First-principles data

When the (100) surface of CoB (Pnma) (10.2 Å film) is calculated with MACE-MPA-0 (machine-learned potential), the surface energy γ is 2.6 J/m2.
We ran PW91 on the (11-20) surface of CuPt-ordered InGaSb2 (R3m) (8.9 Å film) (remark: doubtful: it includes the strain energy of another functional's geometry) and found that its surface energy γ is 0.4 J/m2.
When the (11-20) facet of CaKCO3F (No. 187) (10.3 Å film) is calculated with DFT (r2SCAN) (remark: doubtful: it includes the strain energy of another functional's geometry), the surface energy γ is 0.5 J/m2.
We ran DFT (r2SCAN) on the (110) facet of V3GeN (No. 63) (11.5 Å film) and found that its surface energy γ is 2.4 J/m2.
When the (100) facet of AgPd3 (No. 139) (5.8 Å film) is calculated with DFT (r2SCAN), the surface energy γ is 1.6 J/m2.
When the (110) facet of niobium phosphide (NbP) (No. 109) (8.3 Å film) is calculated with SevenNet-0 (machine-learned potential), the surface energy γ is 1.6 J/m2.
When the (001) facet of BiNaO2 (No. 15) (4.8 Å film) is calculated with DFT (PBE), the surface energy γ is 0.3 J/m2.
When the (11-20) facet of ordered W0.5Mo0.5N (No. 156) (7.0 Å film) is calculated with DFT (r2SCAN) (remark: doubtful: it includes the strain energy of another functional's geometry), the surface energy γ is 2.6 J/m2.